When Mo replacing Si in 3C-SiC (neutral, 2 unpaired electrons, 1e20 defects/cm³) is calculated with HSE06 (partly with r²SCAN force constants) + T-matrix and Boltzmann transport (remark: the same calculation in r2SCAN missed its lab check; leaves out scattering by the defect's spin or reorientation; from a small supercell, whose images affect the defect strongly), the mean phonon-defect scattering rate τ⁻¹ at 2 THz from the force-constant perturbation VK alone is 0.11 ns⁻¹, the mean phonon-defect scattering rate τ⁻¹ at 3 THz from the force-constant perturbation VK alone is 0.62 ns⁻¹, the mean phonon-defect scattering rate τ⁻¹ at 4 THz from the force-constant perturbation VK alone is 2.5 ns⁻¹, the mean phonon-defect scattering rate τ⁻¹ at 6 THz from the force-constant perturbation VK alone is 59 ns⁻¹, the mean phonon-defect scattering rate τ⁻¹ at 8 THz from the force-constant perturbation VK alone is 130 ns⁻¹ and the mean phonon-defect scattering rate τ⁻¹ at 12 THz from the force-constant perturbation VK alone is 46 ns⁻¹.